Task: estimate the HSE06+SOC result for conduction electrons in ThAl4C4 (I4/m).
Answer: peak relaxation-time-normalized power factor at 300 K 12 ×10¹⁰ W/(m K² s), peak relaxation-time-normalized power factor at 600 K 24 ×10¹⁰ W/(m K² s) and peak relaxation-time-normalized power factor at 900 K 35 ×10¹⁰ W/(m K² s)